Calculated properties

[r2SCAN] cubic Mo [Im3̄m, #229], pure shear stress on the (112) plane in the [1̄1̄1] direction: strain normal to the plane (at 1.4% shear strain) = -0.1 %, strain normal to the plane (at 3.5% shear strain) = -0.3 %, strain normal to the plane (at 7% shear strain) = -0.4 %, strain normal to the plane (at 10.5% shear strain) = -0.2 %, strain normal to the plane (at 14% shear strain) = 0.0 %, strain normal to the plane (at 17.5% shear strain) = 0.4 %
[r2SCAN] cubic Al [Fm3̄m, #225], under equibiaxial tensile strain in the (110) plane, relaxed along the normal: strain normal to the plane (at 0.8% biaxial strain) = -0.6 %, strain normal to the plane (at 2% biaxial strain) = -1.5 %, strain normal to the plane (at 4% biaxial strain) = -2.7 %, strain normal to the plane (at 6% biaxial strain) = -3.7 %, strain normal to the plane (at 8% biaxial strain) = -4.6 %, strain normal to the plane (at 10% biaxial strain) = -5.3 %
[r2SCAN] hexagonal OZn [P6₃mc, #186], hexagonal wurtzite, shear plane (101̄0), shear direction [1̄21̄0], cell otherwise free to deform: strain normal to the plane (at 1.4% shear strain) = 0.0 %, strain normal to the plane (at 3.5% shear strain) = 0.1 %, strain normal to the plane (at 7% shear strain) = 0.3 %, strain normal to the plane (at 10.5% shear strain) = 0.7 %, strain normal to the plane (at 14% shear strain) = 1.1 %, strain normal to the plane (at 17.5% shear strain) = 1.6 %
[r2SCAN] C [Fd-3m], in shear on (001) along [100], other stresses relaxed: strain normal to the plane (at 21% shear strain) = 3.4 %, strain normal to the plane (at 24.5% shear strain) = 4.5 %, strain normal to the plane (at 28% shear strain) = 5.8 %
[r2SCAN] hexagonal N₄Si₃ [P6₃/m, #176], β-Si₃N₄ structure, (101̄0)[1̄21̄0] shear, other stress components relaxed (remark: past the peak, where the crystal may have given way): strain normal to the plane (at 27.1% shear strain) = 1.4 %
[r2SCAN] cubic Pd [Fm3̄m, #225], pure shear stress on the (111) plane in the [112̄] direction (remark: a lower, probably false magnetic state was set aside): strain normal to the plane (at 17.5% shear strain) = 0.5 %, strain normal to the plane (at 18.4% shear strain) = 0.5 %, strain normal to the plane (at 19.2% shear strain) = 0.5 %, strain normal to the plane (at 21% shear strain) = 0.5 %, strain normal to the plane (at 24.5% shear strain) = 0.7 %
[r2SCAN] cubic Si [Fd3̄m, #227], pure shear stress on the (110) plane in the [11̄0] direction: strain normal to the plane (at 1.4% shear strain) = 0.0 %, strain normal to the plane (at 3.5% shear strain) = -0.1 %, strain normal to the plane (at 7% shear strain) = -0.2 %, strain normal to the plane (at 10.5% shear strain) = -0.5 %, strain normal to the plane (at 14% shear strain) = -0.9 %, strain normal to the plane (at 17.5% shear strain) = -1.5 %
[r2SCAN] cubic Ge [Fd3̄m, #227], constant hydrostatic P = −2 GPa, (111)[112̄] shear, other σij relaxed, stress and strain referenced to the state under P alone: strain normal to the plane (at 1.4% shear strain) = 0.0 %, strain normal to the plane (at 3.5% shear strain) = 0.0 %, strain normal to the plane (at 7% shear strain) = 0.1 %, strain normal to the plane (at 10.5% shear strain) = 0.3 %, strain normal to the plane (at 14% shear strain) = 0.4 %, strain normal to the plane (at 17.5% shear strain) = 0.5 %
[r2SCAN] cubic CaF₂ [Fm3̄m, #225], fluorite phase, (001)[110] shear deformation with the remaining strain components free to relax (remark: past the first instability in r2SCAN): strain normal to the plane (at 21% shear strain) = 0.9 %, strain normal to the plane (at 24.5% shear strain) = 1.3 %, strain normal to the plane (at 26.1% shear strain) = 1.7 %, strain normal to the plane (at 28% shear strain) = 2.1 %, strain normal to the plane (at 31.5% shear strain) = 3.0 %
[r2SCAN] hexagonal NTa [P6̄m2, #187], WC-type, equibiaxial tensile strain in the (112̄0) plane, relaxed along the plane normal: strain normal to the plane (at 12% biaxial strain) = -4.2 %, strain normal to the plane (at 14% biaxial strain) = -4.8 %, strain normal to the plane (at 16% biaxial strain) = -5.9 %
[r2SCAN] cubic NZr [Fm3̄m, #225], pure shear stress on the (001) plane in the [110] direction: strain normal to the plane (at 1.4% shear strain) = 0.0 %, strain normal to the plane (at 3.5% shear strain) = 0.0 %, strain normal to the plane (at 7% shear strain) = 0.0 %, strain normal to the plane (at 10.5% shear strain) = 0.2 %, strain normal to the plane (at 14% shear strain) = 0.4 %, strain normal to the plane (at 17.5% shear strain) = 0.8 %
[r2SCAN] Ta [Im-3m], in biaxial tension in (100), equal strains in the plane, free along its normal: strain normal to the plane (at 5% biaxial strain) = -6.9 %, strain normal to the plane (at 6% biaxial strain) = -7.9 %, strain normal to the plane (at 8% biaxial strain) = -9.4 %, strain normal to the plane (at 10% biaxial strain) = -10.4 %, strain normal to the plane (at 12% biaxial strain) = -11.5 %, strain normal to the plane (at 14% biaxial strain) = -12.6 %
[r2SCAN] GaN [P6₃mc, #186], periodically ordered alloy containing 1 Al_Ga per 4 Ga lattice sites, wurtzite phase, neutral P3m1 Ga₃AlN₄ cell with complete (0001) layers of Al, sheared on the (101̄0) plane in the [1̄21̄0] direction, remaining stresses relaxed to zero: strain normal to the plane (at 21% shear strain) = 2.6 %, strain normal to the plane (at 24.5% shear strain) = 3.1 %, strain normal to the plane (at 28% shear strain) = 3.7 %, strain normal to the plane (at 29.8% shear strain) = 3.9 %, strain normal to the plane (at 31.5% shear strain) = 4.1 %
[r2SCAN] cubic O₃SrTi [Pm3̄m, #221], cubic perovskite, (110)[11̄0] shear, remaining stress components relaxed (remark: in r2SCAN the structure is unstable, or nearly so, even before it's strained): strain normal to the plane (at 21% shear strain) = 4.3 %, strain normal to the plane (at 24.5% shear strain) = 5.7 %, strain normal to the plane (at 28% shear strain) = 7.3 %, strain normal to the plane (at 31.5% shear strain) = 8.9 %, strain normal to the plane (at 35% shear strain) = 10.7 %, strain normal to the plane (at 38.5% shear strain) = 12.4 %
[r2SCAN] BaTiO3 [P4mm], tetragonal perovskite structure, in shear on (010) along [001], other stresses relaxed (remark: in r2SCAN the structure is unstable, or nearly so, even before it's strained): strain normal to the plane (at 1.4% shear strain) = 2.2 %, strain normal to the plane (at 1.92% shear strain) = 2.3 %, strain normal to the plane (at 2.4% shear strain) = 2.4 %, strain normal to the plane (at 3.5% shear strain) = 2.6 %, strain normal to the plane (at 7% shear strain) = 4.0 %, strain normal to the plane (at 10.5% shear strain) = 6.5 %
[r2SCAN] monoclinic Ga₂O₃ [C2/m, #12], monoclinic β-gallia structure with a > c > b and β = 104°, sheared along [011] on (100), all other stresses zero: strain normal to the plane (at 1.4% shear strain) = 0.1 %, strain normal to the plane (at 3.5% shear strain) = 0.3 %, strain normal to the plane (at 7% shear strain) = 0.8 %, strain normal to the plane (at 10.5% shear strain) = 1.4 %, strain normal to the plane (at 14% shear strain) = 2.3 %, strain normal to the plane (at 17.5% shear strain) = 3.4 %
[r2SCAN] cubic AlRu [Pm3̄m, #221], under equibiaxial tensile strain in the (111) plane, relaxed along the normal (remark: run without spin, though a magnetic state lies lower at the highest stress; past the first instability in r2SCAN): strain normal to the plane (at 22% biaxial strain) = -6.9 %, strain normal to the plane (at 24% biaxial strain) = -7.3 %
[r2SCAN] cubic InP [F4̄3m, #216], constant hydrostatic P = −2 GPa, (111)[112̄] shear, other σij relaxed, stress and strain referenced to the state under P alone: strain normal to the plane (at 21% shear strain) = -0.3 %, strain normal to the plane (at 24.5% shear strain) = -0.5 %, strain normal to the plane (at 28% shear strain) = -0.7 %, strain normal to the plane (at 31.5% shear strain) = -1.0 %, strain normal to the plane (at 35% shear strain) = -1.4 %, strain normal to the plane (at 38.5% shear strain) = -1.7 %
[r2SCAN] AlN [P63mc], ordered alloy with Sn on 1 of 8 Al sites, wurtzite structure, neutral Al7SnN8 cell of symmetry P3m1, in shear on (10-10) along [-12-10], other stresses relaxed (remark: run without spin, though a magnetic state lies lower at the highest stress): strain normal to the plane (at 1.4% shear strain) = 0.2 %, strain normal to the plane (at 2.4% shear strain) = 0.2 %, strain normal to the plane (at 3.5% shear strain) = 0.3 %, strain normal to the plane (at 7% shear strain) = 0.6 %, strain normal to the plane (at 10.5% shear strain) = 1.1 %, strain normal to the plane (at 14% shear strain) = 1.7 %
[r2SCAN] WSi2 [I4/mmm], C11b structure, under a constant hydrostatic pressure of 4 GPa, in shear on (110) along [1-11], other stresses relaxed, stress and strain counted from the hydrostatic state: strain normal to the plane (at 21% shear strain) = 3.0 %, strain normal to the plane (at 24.5% shear strain) = 3.8 %, strain normal to the plane (at 28% shear strain) = 4.7 %
[r2SCAN] hexagonal B₂Zr [P6/mmm, #191], structure type AlB₂, shear plane (0001), shear direction [21̄1̄0], other σij = 0: strain normal to the plane (at 1.4% shear strain) = 0.0 %, strain normal to the plane (at 3.5% shear strain) = 0.2 %, strain normal to the plane (at 7% shear strain) = 0.7 %, strain normal to the plane (at 10.5% shear strain) = 1.4 %, strain normal to the plane (at 14% shear strain) = 2.6 %, strain normal to the plane (at 17.5% shear strain) = 3.9 %
[r2SCAN] cubic CSi [F4̄3m, #216], pure shear stress on the (111) plane in the [112̄] direction: strain normal to the plane (at 42% shear strain) = -1.0 %, strain normal to the plane (at 45.5% shear strain) = -1.3 %, strain normal to the plane (at 49% shear strain) = -1.7 %, strain normal to the plane (at 52.5% shear strain) = -2.4 %
[r2SCAN] Rh [Fm-3m], under a constant hydrostatic tension of 2 GPa, in shear on (111) along [11-2], other stresses relaxed, stress and strain counted from the hydrostatic state: strain normal to the plane (at 1.4% shear strain) = 0.0 %, strain normal to the plane (at 3.5% shear strain) = 0.1 %, strain normal to the plane (at 7% shear strain) = 0.4 %, strain normal to the plane (at 10.5% shear strain) = 0.8 %, strain normal to the plane (at 12.2% shear strain) = 1.1 %, strain normal to the plane (at 14% shear strain) = 1.5 %
[r2SCAN] NiSi [Pnma], MnP-type structure, axes b < a < c, in biaxial tension in (010), equal strains in the plane, free along its normal: strain normal to the plane (at 16% biaxial strain) = -20.3 %, strain normal to the plane (at 17% biaxial strain) = -20.8 %, strain normal to the plane (at 17.6% biaxial strain) = -21.1 %, strain normal to the plane (at 18% biaxial strain) = -21.4 %, strain normal to the plane (at 18.5% biaxial strain) = -21.6 %, strain normal to the plane (at 19% biaxial strain) = -21.7 %
[r2SCAN] rhombohedral LiO₃Ta [R3c, #161], structure type LiNbO₃, shear plane (011̄2), shear direction [011̄1̄], other σij = 0: strain normal to the plane (at 14.9% shear strain) = 0.7 %, strain normal to the plane (at 15.8% shear strain) = 0.8 %
[r2SCAN] Al2O3 [R-3c], corundum-type structure, in shear on (0001) along [2-1-10], other stresses relaxed: strain normal to the plane (at 1.4% shear strain) = 0.0 %, strain normal to the plane (at 3.5% shear strain) = 0.1 %, strain normal to the plane (at 7% shear strain) = 0.3 %, strain normal to the plane (at 10.5% shear strain) = 0.7 %, strain normal to the plane (at 14% shear strain) = 1.2 %, strain normal to the plane (at 17.5% shear strain) = 2.0 %
[r2SCAN] BN [F-43m], in shear on (111) along [11-2], other stresses relaxed: strain normal to the plane (at 21% shear strain) = 1.0 %, strain normal to the plane (at 24.5% shear strain) = 1.3 %, strain normal to the plane (at 28% shear strain) = 1.6 %, strain normal to the plane (at 30.6% shear strain) = 2.0 %, strain normal to the plane (at 31.5% shear strain) = 1.8 %, strain normal to the plane (at 32.4% shear strain) = 1.7 %
[r2SCAN] cubic CoSi₂ [Fm3̄m, #225], CaF2-type, (100) biaxial tension, equal in-plane strains, zero out-of-plane normal stress (remark: past the first instability in r2SCAN): strain normal to the plane (at 26% biaxial strain) = -12.0 %, strain normal to the plane (at 28% biaxial strain) = -12.5 %, strain normal to the plane (at 30% biaxial strain) = -12.9 %
[r2SCAN] trigonal La₂O₃ [P3̄m1, #164], A-type structure, in shear on (11-20) along [0001], other stresses relaxed (remark: the indices depend on the axes' setting, which may be turned 180° about c from the usual one): strain normal to the plane (at 38.5% shear strain) = 7.5 %
[r2SCAN] trigonal O₂Si [P3₁21, #152], alpha-quartz form, pure shear stress on (112̄0) along [0001], cell otherwise relaxed (remark: the indices depend on the axes' setting, which may be turned 180° about c from the usual one): strain normal to the plane (at 1.4% shear strain) = 0.0 %, strain normal to the plane (at 3.5% shear strain) = 0.1 %, strain normal to the plane (at 7% shear strain) = 0.3 %, strain normal to the plane (at 8.8% shear strain) = 0.7 %, strain normal to the plane (at 9.6% shear strain) = 1.2 %, strain normal to the plane (at 10.1% shear strain) = 1.7 %
[r2SCAN] cubic Nb [Im3̄m, #229], pure shear stress on the (110) plane in the [11̄1] direction (remark: the structure may change to another form before the highest stress): strain normal to the plane (at 2.4% shear strain) = -1.2 %, strain normal to the plane (at 3.5% shear strain) = -1.3 %, strain normal to the plane (at 5.2% shear strain) = -1.1 %, strain normal to the plane (at 7% shear strain) = -0.6 %, strain normal to the plane (at 10.5% shear strain) = -0.1 %, strain normal to the plane (at 14% shear strain) = 0.4 %
[r2SCAN] cubic CdTe [F4̄3m, #216], pure shear stress on the (111) plane in the [112̄] direction: strain normal to the plane (at 1.4% shear strain) = 0.0 %, strain normal to the plane (at 3.5% shear strain) = 0.0 %, strain normal to the plane (at 7% shear strain) = -0.1 %, strain normal to the plane (at 10.5% shear strain) = -0.1 %, strain normal to the plane (at 14% shear strain) = -0.2 %, strain normal to the plane (at 17.5% shear strain) = -0.4 %